Computed values

When La on the Al site paired with Ga on the Al site in α-Al2O3 (charge -1, spin 1/2, about C1 symmetry, nucleus: Al with 6 O at 1.84 to 1.98 Å, 3.67 Å from the atom with the most spin) is calculated with PBEsol on HSE06 geometries (remark: this charge is never the stable one; the isotropic part lacks core polarization), the isotropic hyperfine parameter a for ²⁷Al is 12.4 MHz and the b(²⁷Al) = (A∥ − A_iso)/2 is 0.35 MHz.